A free-standing 0.83 nm diameter [100] nanowire of ditantalum silicide (space group I4/mcm) (21 atoms per unit cell, composition Ta14Si7) was studied in r²SCAN (remark: not checked against measurements; magnetic here, unlike the bulk, perhaps spuriously), where its excess energy over the bulk crystal (0 K) equals 1.407 eV/atom and its excess energy per nominal surface area (0 K) equals 2.93 J/m².

Within r²SCAN, an excess W atom dissolved in OSG (SiCOH) with 1 methyl : 3 Si (q = +2, ensemble mean over amorphous models, lowest-energy site in each) (remark: the glass is a bond-switching model) is found to have a Bader charge of W of 1.92 e and a net spin moment of 2 μB.